Computed values

formula  symmetry  system  method  remark  WF shift vs. the pristine surface [eV]
Cu  Fm-3m  solute Co on the (111) surface, unreconstructed, with the B step (close-packed, with a triangular microfacet), on the vicinal (332) surface with terraces 11.7 Å wide, one Co per 7.6 Å of step, with Co in place of a top-layer Cu atom at the step's foot  PBEsol  converged only to about 0.04 eV  0.07